{"compound": "BiP2O6F", "space_group": "P-1, #2", "method": "r2SCAN+rVV10", "atomic volume [Å3/atom]": 15.5}
{"compound": "Ta2SiO7", "space_group": "P21", "method": "r2SCAN+rVV10", "magnetic moment per atom [μB per atom]": 0.00}
{"compound": "Ni7Fe10O24", "space_group": "P3m1, #156", "method": "r2SCAN meta-GGA", "remark": "the magnetic order is undecided", "magnetic moment per atom [μB per atom]": 0.24}
{"compound": "In2NbO3", "space_group": "P21, #4", "method": "r2SCAN meta-GGA", "crystallographic density Dx [g/cc]": 6.24, "energy above the convex hull of competing phases [meV per atom]": 44, "cohesive energy of the solid [eV/atom]": 5.21, "density of states at the Fermi level [per eV per atom]": 0.19}